DFT results

## the aqueous equilibrium [Si(C2H4NO2)(OH)4]⁻ + C2H5NO2 ⇌ [Si(C2H4NO2)2(OH)3]⁻ + H2O, ligand, in any protonation state: glycinate
ωB97M-V/SMD//B3LYP-D4 with 12 explicit outer waters plus a DLPNO-CCSD(T) correction found without them results
remark: not checked against measurements, and ωB97M-V/SMD's mean absolute error on binding constants is 1.8 log units
decadic logarithm of K$_{eq}$ at 25 °C: -4.7

## the aqueous equilibrium [As(OH)3] + C4H6O6 ⇌ [As(C4H4O6)(OH)] + 2 H2O, ligand, in any protonation state: L-tartrate
r2SCAN-D4/SMD//B3LYP-D4 with 12 explicit outer waters results
remark: not checked against measurements, and ωB97M-V/SMD's mean absolute error on binding constants is 1.8 log units; a structure keeps a stray imaginary mode
decadic logarithm of K$_{eq}$ at 25 °C: 0.4

## [RuO(H$_{2}$O)$_{5}$]²⁺ + NH$_{3}$ ⇌ [RuO(NH$_{3}$)(H$_{2}$O)$_{4}$]²⁺ + H$_{2}$O in water
PBE0-D3(BJ)/SMD//B3LYP-D4 with no outer waters results
remark: not checked against measurements, and ωB97M-V/SMD's mean absolute error on binding constants is 8.1 log units
decadic logarithm of K$_{eq}$ at 25 °C: 13.5

## the aqueous equilibrium [VO2(OH)2]⁻ + C2H5NO2 ⇌ [VO2(C2H4NO2)(OH)]⁻ + H2O, ligand, in any protonation state: glycinate
DLPNO-CCSD(T)/CBS//B3LYP-D4 plus ωB97M-V/SMD solvation with no outer waters results
remark: not checked against measurements, and ωB97M-V/SMD's mean absolute error on binding constants is 8.1 log units; a large T1 diagnostic
decadic logarithm of K$_{eq}$ at 25 °C: 2.2

## reaction [B(OH)$_{3}$] + C$_{3}$H$_{4}$O$_{4}$ ⇌ [B(C$_{3}$H$_{3}$O$_{4}$)(OH)$_{2}$(H$_{2}$O)] in aqueous solution, ligand, in any protonation state: malonate
ωB97M-V/C-PCM//B3LYP-D4 with no outer waters results
remark: not checked against measurements, and ωB97M-V/SMD's mean absolute error on binding constants is 8.1 log units
decadic logarithm of K$_{eq}$ at 25 °C: -9.3

## ligand exchange between [Hf(OH)$_{6}$]²⁻ and H$_{3}$PO$_{4}$ in water (yielding [Hf(HPO$_{4}$)(OH)$_{4}$(H$_{2}$O)]²⁻ + H$_{2}$O), ligand, in any protonation state: phosphate
ωB97M-V/SMD//B3LYP-D4 with 12 explicit outer waters plus a DLPNO-CCSD(T) correction found without them results
remark: not checked against measurements, and ωB97M-V/SMD's mean absolute error on binding constants is 1.8 log units; a structure keeps a stray imaginary mode
decadic logarithm of K$_{eq}$ at 25 °C: 14.4

## ligand-exchange equilibrium [WOF$_{3}$(OH)(H$_{2}$O)] + HF ⇌ [WOF$_{4}$(H$_{2}$O)] + H$_{2}$O in water
DLPNO-CCSD(T)/CBS//B3LYP-D4 plus ωB97M-V/SMD solvation with no outer waters results
remark: not checked against measurements, and ωB97M-V/SMD's mean absolute error on binding constants is 8.1 log units
decadic logarithm of K$_{eq}$ at 25 °C: 1.6

## ligand exchange between [Hf(OH)$_{6}$]²⁻ and HF in water (yielding [HfF(OH)$_{5}$]²⁻ + H$_{2}$O)
r2SCAN-D4/SMD//B3LYP-D4 with 12 explicit outer waters results
remark: not checked against measurements, and ωB97M-V/SMD's mean absolute error on binding constants is 1.8 log units; a structure keeps a stray imaginary mode
decadic logarithm of K$_{eq}$ at 25 °C: 8.6

## ligand-exchange equilibrium [Zr(OH)$_{4}$(H$_{2}$O)$_{2}$] + C$_{3}$H$_{6}$O$_{3}$ ⇌ [Zr(C$_{3}$H$_{4}$O$_{3}$)(OH)$_{2}$(H$_{2}$O)$_{3}$] + H$_{2}$O in water, ligand, in any protonation state: L-lactate
ωB97M-V/SMD//B3LYP-D4 with 12 explicit outer waters results
remark: not checked against measurements, and ωB97M-V/SMD's mean absolute error on binding constants is 1.8 log units
decadic logarithm of K$_{eq}$ at 25 °C: 10.1
Δ$_{r}$G° at 25 °C: -57.6 kJ/mol

## ligand-exchange equilibrium [TaF$_{3}$(OH)$_{2}$(H$_{2}$O)] + HF ⇌ [TaF$_{4}$(OH)(H$_{2}$O)] + H$_{2}$O in water
PBE0-D3(BJ)/SMD//B3LYP-D4 with 12 explicit outer waters results
remark: not checked against measurements, and ωB97M-V/SMD's mean absolute error on binding constants is 1.8 log units
decadic logarithm of K$_{eq}$ at 25 °C: 4.4

## aqueous equilibrium [B(OH)4]⁻ + C3H4O4 ⇌ [B(C3H2O4)(OH)2]⁻ + 2 H2O, ligand, in any protonation state: malonate
PBE0-D3(BJ)/SMD//B3LYP-D4 with no outer waters results
remark: not checked against measurements, and ωB97M-V/SMD's mean absolute error on binding constants is 8.1 log units
decadic logarithm of K$_{eq}$ at 25 °C: 12.2

## aqueous ligand substitution [SiF$_{2}$(OH)$_{3}$]⁻ + HF → [SiF$_{3}$(OH)$_{2}$]⁻ + H$_{2}$O
LC-ωPBE-D3(BJ)/SMD//B3LYP-D4 with no outer waters results
remark: not checked against measurements, and ωB97M-V/SMD's mean absolute error on binding constants is 8.1 log units
decadic logarithm of K$_{eq}$ at 25 °C: 7.8

## the aqueous equilibrium [MoO2(OH)2(H2O)] + C3H4O4 ⇌ [MoO2(C3H3O4)(OH)(H2O)] + H2O, ligand, in any protonation state: malonate
ωB97M-V/C-PCM//B3LYP-D4 with no outer waters results
remark: not checked against measurements, and ωB97M-V/SMD's mean absolute error on binding constants is 8.1 log units
decadic logarithm of K$_{eq}$ at 25 °C: 1.4

## ligand exchange between [HfF$_{4}$(OH)$_{2}$]²⁻ and HF in water (yielding [HfF$_{5}$(OH)]²⁻ + H$_{2}$O)
PBE0-D3(BJ)/SMD//B3LYP-D4 with 12 explicit outer waters results
remark: not checked against measurements, and ωB97M-V/SMD's mean absolute error on binding constants is 1.8 log units
decadic logarithm of K$_{eq}$ at 25 °C: 6.6

## aqueous ligand substitution [SbF(OH)$_{3}$]⁻ + HF → [SbF$_{2}$(OH)$_{2}$]⁻ + H$_{2}$O
ωB97M-V/SMD//B3LYP-D4 with 12 explicit outer waters plus a DLPNO-CCSD(T) correction found without them results
remark: not checked against measurements, and ωB97M-V/SMD's mean absolute error on binding constants is 1.8 log units
decadic logarithm of K$_{eq}$ at 25 °C: 5.6

## Sn(OH)$_{4}$(H$_{2}$O)$_{2}$ + C$_{6}$H$_{8}$O$_{7}$ = Sn(C$_{6}$H$_{6}$O$_{7}$)(OH)$_{2}$(H$_{2}$O)$_{2}$ + 2 H$_{2}$O (aqueous), ligand, in any protonation state: citrate
r2SCAN-D4/SMD//B3LYP-D4 with no outer waters results
remark: not checked against measurements, and ωB97M-V/SMD's mean absolute error on binding constants is 8.1 log units
decadic logarithm of K$_{eq}$ at 25 °C: 8.4